DFT results

Task: estimate the PET-OMAD-S (machine-learned potential) result for InAl4P3Bi2 [R3m].
Answer: frequency of the lowest Γ-point optical mode (negative values denote imaginary frequencies) 18.72 cm^-1, direction-averaged lattice contribution to the thermal conductivity at 300 K 4.557 W m-1 K-1, κph(300 K) perpendicular to the c axis 6.020 W m-1 K-1, κL,c(300 K) 1.631 W m-1 K-1 and direction-averaged lattice contribution to the thermal conductivity at 300 K with every element isotopically pure 4.558 W m-1 K-1

Q: What does DFT (PBEsol) give for YCuAl [C2/m]?
A: The frequency of the lowest Γ-point optical mode (negative values denote imaginary frequencies) is 104.9 cm^-1, the λ is 0.467 and the electron mean free path at 300 K is 4.365 nm.

Q: What does PET-OMat-S (machine-learned potential) give for MgIn2Te4 [P-42m]?
A: The frequency of the lowest Γ-point optical mode (negative values denote imaginary frequencies) is 41.50 cm^-1, the direction-averaged lattice contribution to the thermal conductivity at 300 K is 2.979 W m-1 K-1, the κph(300 K) perpendicular to the c axis is 3.351 W m-1 K-1, the κL,c(300 K) is 2.237 W m-1 K-1 and the direction-averaged lattice contribution to the thermal conductivity at 300 K with every element isotopically pure is 3.020 W m-1 K-1.

Q: What does DFT (r2SCAN) give for ordered In0.4Ga0.6P0.4As0.6 [Imm2] ((001) biaxial strain, ε∥ = +2%, ε⊥ = 0)?
A: The frequency of the lowest Γ-point optical mode (negative values denote imaginary frequencies) is 52.29 cm^-1.

Task: estimate the DFT (PBEsol) result for Ni4PdCr [F-43m] (at the lattice parameters of WPdNi4).
Answer: frequency of the lowest Γ-point optical mode (negative values denote imaginary frequencies) 73.67 cm^-1

Task: estimate the DFT (r2SCAN) result for AlAgZr2 [P4/mmm] (uniaxially strained by +0.5% along [110]).
Answer: frequency of the lowest Γ-point optical mode (negative values denote imaginary frequencies) 110.0 cm^-1

Task: estimate the SevenNet-0 (machine-learned potential) result for Fe4TiSc [F-43m].
Answer: frequency of the lowest Γ-point optical mode (negative values denote imaginary frequencies) 132.5 cm^-1

Q: What does rigid-ion Morse (force field) give for BaZnO2 [P3121]?
A: The frequency of the lowest Γ-point optical mode (negative values denote imaginary frequencies) is 87.50 cm^-1.

Task: estimate the hybrid DFT (HSE06) result for GaIr2Zr [I4/mmm] (at the lattice parameters of TiIr2Ga).
Answer: frequency of the lowest Γ-point optical mode (negative values denote imaginary frequencies) 156.8 cm^-1

Q: What does HSEsol give for Al4AsS3 [I4/mmm] (uniaxially strained by +3.6% along [001])?
A: The frequency of the lowest Γ-point optical mode (negative values denote imaginary frequencies) is -117.0 cm^-1.

Q: What does DFT (r2SCAN) give for GaZnNiSr [R3m] (at the lattice parameters of SrAgZnGa)?
A: The frequency of the lowest Γ-point optical mode (negative values denote imaginary frequencies) is 55.88 cm^-1.

Task: estimate the DFT (r2SCAN) result for Cs2SnF3Br [I4mm] (remark: doubtful).
Answer: frequency of the lowest Γ-point optical mode (negative values denote imaginary frequencies) -85.16 cm^-1